r²SCAN+rVV10 run on amorphous GeS2, one Kr atom, at one cell's bottleneck, centred 2.36 Å from the nearest atom of the undisturbed glass, closest contact Kr to S 3.19 Å, at the transition state (remark: a learned potential made the glass; what the saddle joins is unconfirmed; the barrier is only a lower bound for its path) finished: Kr Bader charge = -0.01 e, maximum atomic displacement of the glass = 0.85 Å, strain energy stored in the glass = 0.67 eV